Computed values

O vacancy in the interfacial region of orthorhombic Hf0.5Zr0.5O2(100) on amorphous SiO2, in o-Hf0.5Zr0.5O2, 0.3 Å away from interface 2; HISS (remark: one site in one model; a metastable level in HSE06; the defect moves or rebonds away from this site; the same calculation in HSE06 missed its lab check); transition level above valence band of orthorhombic Hf0.5Zr0.5O2 (+2/+1): 5.09 eV; transition level above valence band of orthorhombic Hf0.5Zr0.5O2 (+1/0): 3.95 eV
O vacancy in the interfacial region of orthorhombic Hf0.5Zr0.5O2(100) on amorphous Al2O3, 0.8 Å into the orthorhombic Hf0.5Zr0.5O2 from interface 1, at a site bonded to 1 Al + 1 Hf + 1 Zr; HISS (remark: one site in one model; the same calculation in HSE06 missed its lab check); transition level above valence band of orthorhombic Hf0.5Zr0.5O2 (+2/+1): 5.18 eV; transition level above valence band of orthorhombic Hf0.5Zr0.5O2 (+1/0): 5.34 eV